First-principles data

| Compound | Symmetry | Case | Theory | Remark | Result |
|---|---|---|---|---|---|
| Au2BrI | P-421m | -1% uniaxial strain along [110] | HSE06+D3(BJ) | - | cell volume per atom 28.8 A^3/atom |
| Ba₃Zr₂PbO₉ | P-3m1, trigonal | -0.75% biaxial strain in the (0001) plane | GGA-PBEsol | - | total (electronic + ionic) dielectric constant 52.1 |
| ZrNb4VN6 | R3 | - | PET-OMat-S (machine-learned potential) | - | Voigt–Reuss–Hill shear modulus 153.4 GPa; aggregate Young's modulus Y (VRH) 392.6 GPa; second-order elastic constant C11 500.9 GPa; second-order elastic constant C12 201.3 GPa; second-order elastic constant C13 176.4 GPa; second-order elastic constant C33 565.1 GPa |
| MgZn₃S₂SeTe | Pm, monoclinic | - | r²SCAN | - | average bond length from Zn to its 4 closest atoms 2.458 Å; average bond length from Mg to its 4 closest atoms 2.554 Å |
| Nb₃Ru | Immm, orthorhombic | - | DFT-LDA | - | cell volume per atom 16.3 A^3/atom |
| Ti₂Ir₂RhPt₃ | Fmmm, orthorhombic | - | BLYP | - | average DOS within approximately ±0.4 eV of the Fermi level 0.550 states/eV per atom |
| ScNi4Au | F-43m | +3.6% uniaxial strain along [111], other dimensions held | GGA-PBEsol | - | average DOS within approximately ±0.2 eV of the Fermi level 1.115 states/eV per atom; strain energy E_s 14.79 meV atom⁻¹; uniaxial stress (+ tensile, − compressive) 9.875 GPa |
| YZrF₆ | Fm-3m, cubic | +1.5% uniaxial strain along [110] | vdW-DF-cx | - | frequency of the lowest Γ-point optical mode (negative values denote imaginary frequencies) -56.11 cm^-1 |
| Mn3CdN | Pm-3m | - | MS2 | not the ground state | formation energy per atom -0.20 eV atom⁻¹ |
| Zn₃SeTe₂ | P-4m2, tetragonal | - | GGA-PBEsol | - | cell volume per atom 26.0 A^3/atom |
| SrCaZr₂N₄ | P4mm, tetragonal | - | r2SCAN+D3(BJ)-ATM | - | frequency of the lowest Γ-point optical mode (negative values denote imaginary frequencies) -78.42 cm^-1; ε_∞ (isotropic average) 6.281; n_∞ (orientational average) 2.506 |
| RbNaCdS₂ | I-4m2, tetragonal | - | r²SCAN | - | electron band mass 0.27 m0 |
| TaZnGaAl | I-4m2, tetragonal | - | MACE-MPA-0 (machine-learned potential) | - | Voigt–Reuss–Hill shear modulus 88.86 GPa; aggregate Young's modulus Y (VRH) 220.9 GPa; second-order elastic constant C11 227.5 GPa; second-order elastic constant C12 143.1 GPa; second-order elastic constant C13 73.36 GPa; second-order elastic constant C33 257.9 GPa |
| CuAuAgIn | P42/mmc | - | SevenNet-0 (machine-learned potential) | - | compression modulus 104 GPa |
| In₂S₂BrI | Pmm2, orthorhombic | - | HSE06+D3(BJ) | - | calculated E_gap 2.32 eV |
| SrHfO₃ | Cmcm, orthorhombic | -1.5% biaxial strain in the (001) plane | r²SCAN | - | strain energy E_s 5.928 meV atom⁻¹; average in-plane stress (tensile positive) -4.797 GPa |